When an O vacancy with added H near the interface of monoclinic HfO2(001) on amorphous SiO2 (0.6 Å into the amorphous SiO2 from interface 1) is calculated with TASK (remark: one site in one model; its rebonding leaves an atom further out short of a bond; the same calculation in HSE06 missed its lab check), the E_t − E_V (+1/-1, m-HfO₂) is 4.54 eV.